Computed values

ThAsS (space group P4/nmm) was studied in r²SCAN+SOC, where its density of states within about 0.2 eV of the Fermi level equals 0.322 states/eV per atom.
Within DFT-r2SCAN, a Ca2O3Sc(001) slab (space group Immm, #71) (4.9 Å film) is found to have a density of states within about 0.2 eV of the Fermi level of 0.387 states/eV per atom.
an AlCr(001) slab (space group P4/nmm, #129) (11.6 Å film) was studied in DFT-HSE06, where its density of states within about 0.2 eV of the Fermi level equals 0.126 states/eV per atom.
The (110) surface of L10 FeNi (space group P4/mmm) (5.2 Å film) was studied in WC, where its density of states within about 0.2 eV of the Fermi level equals 1.018 states/eV per atom, its spin polarisation near the Fermi level equals -63.19 % and its largest spin moment on one atom equals 3.007 μB.